DFT results

hydroxylated α-Al2O3(0001), with 15.3 bridging OH per nm², band of the O-H stretch of hydrogen-bonded OH bonded to two Al (mixed with the O-H stretch of weakly hydrogen-bonded OH bonded to two Al; one mode per cell) at the reacting site after the step O-H* + SiH2Cl2 → O-SiH2Cl* + HCl, 1.4 nm² cell | r2SCAN+rVV10 (remark: such values missed their lab check in r2SCAN+rVV10; the product may have lower forms; rough for a hydrogen-bonded group) | band position with Morse anharmonic correction 3590 cm⁻¹
MoF5 on NH-precovered Mo(110) (10.7 NH/nm²), cell cross-section 1.12 nm^2 | r2SCAN+rVV10//rev-vdW-DF2 (remark: the same calculation in rev-vdW-DF2 missed its lab check on clean surfaces; the layer rearranges into a higher form than its reference, and a lower one may exist; an adsorbed state may be short-lived; it may split as it lands) | adsorption energy (negative values indicate binding) -2.94 eV | coverage-induced change in adsorption energy from the clean surface (positive if weaker) 1.58 eV
Pd2Si [P-62m], interstitial In | optB86b-vdW on r2SCAN geometries (remark: not checked against measurements) | In defect formation energy (reference: elemental bulk In) 0.61 eV
a-InGaZnO4, reaction In-O + HCl → In-Cl + H-O of one molecule with one In-O bond, at one 2.15 Å bond picked as typical, with the attacked In bonded to 5 O, and the leaving O to 1 Ga, 1 Zn and 2 In at angles of 105°, 106° and 120° to the bond, in the product | r2SCAN+rVV10 (remark: a learned potential made the glass; other bonds change too; the molecule falls apart with no barrier) | leaving-group distance d(In–O_lg) at the attacked In 4.23 Å | In–Cl distance (attacked atom to the molecule's Cl) 2.36 Å | distance d(Cl–H) between the molecule's Cl and the H being transferred 3.65 Å | separation between the departing oxygen and the hydrogen being transferred 0.98 Å
single Zr adatom at a close-packed step on the Ag(100) surface | RPBE (remark: the same calculation in r2SCAN+rVV10 missed its lab check on metal adatoms; the adatom is metastable, as it's lower once it enters or rearranges the surface; functionals disagree on its spin) | E_ads(step foot) relative to the gas-phase atom (negative = exothermic) -3.355 eV
gas-phase insertion NbH3Cp2 + SiF2 → NbH2(SiHF2)Cp2 | PBE0-D3(BJ)//ωB97X-D3(BJ) (remark: the same calculation in ωB97M-V missed its lab check on activation energies) | enthalpy of the singlet transition state relative to the separated reactants at 298 K -23.9 kJ mol⁻¹
single W adatom on the Cu(100) surface alloy with 25 at.% Ti in the outermost layer | PBEsol (remark: the adatom is metastable, as it's lower once it enters or rearranges the surface; the added element's arrangement is assumed) | closest Ti separation at the energetically most favourable adsorption site 2.22 Å | adsorption height at the most stable site, measured from the clean surface's topmost atom 1.30 Å | Bader charge at the preferred adsorption site -0.08 e | adatom spin moment magnitude (Hirshfeld) at the preferred adsorption site 0.04 Bohr magnetons
cubic CdTe, As–As complex (As_Te–As_Te), charge state +2 | r2SCAN (remark: such values missed their lab check, which had only other elements) | initial-state chemical shift of the cadmium 3d binding energy for one atom 2.5 Å from the centre of the defect, referenced to the perfect lattice 0.67 eV | initial-state Cd 3d BE shift vs. pristine bulk (one atom at 3.3 Å from the defect center, lower-valued of 2 distinct environments there) 0.27 eV | Cd 3d BE shift vs. defect-free bulk in the initial-state approximation (single atom 3.3 Å from the defect centre, higher-valued of 2 environments at this distance) 0.39 eV | initial-state chemical shift of the tellurium 3d binding energy for one atom 3.5 Å from the centre of the defect, referenced to the perfect lattice 0.81 eV | initial-state chemical shift of the cadmium 3d binding energy for one atom 3.5 Å from the centre of the defect, referenced to the perfect lattice 0.46 eV | initial-state chemical shift of the cadmium 3d binding energy for one atom 3.6 Å from the centre of the defect, referenced to the perfect lattice 0.68 eV